DFT results

DFT-r2SCAN gives AlBiO3 in C2/m (-1% biaxial strain in the (001) plane) (remark: without LO-TO splitting) a highest zone-center phonon of 660 cm⁻¹.

Hartree-Fock+SOC gives Rb2CuAuC4 in Pmmm (remark: without LO-TO splitting) a highest zone-center phonon of 2246 cm⁻¹.

DFT-r2SCAN predicts that Ba2PbO4 in Pbam (remark: without LO-TO splitting) has a highest zone-center phonon of 514 cm⁻¹.

N12 gives HfSn2O6 in P-31m (+1.2% uniaxial strain along [0001]) (remark: without LO-TO splitting) a highest zone-center phonon of 712 cm⁻¹.

DFT-r2SCAN predicts that ordered In0.25Ga0.25Al0.5P in Cm (remark: without LO-TO splitting) has a highest zone-center phonon of 445 cm⁻¹.

DFT-r2SCAN predicts that Ca3GeO5 in P-43m (remark: without LO-TO splitting) has a highest zone-center phonon of 789 cm⁻¹.

LDA+SOC predicts that MgSc2GeO6 in P-3m1 (remark: without LO-TO splitting) has a highest zone-center phonon of 809 cm⁻¹.

DFT-PBEsol gives Mo3Rh in Pm-3n (remark: without LO-TO splitting) a highest zone-center phonon of 274 cm⁻¹.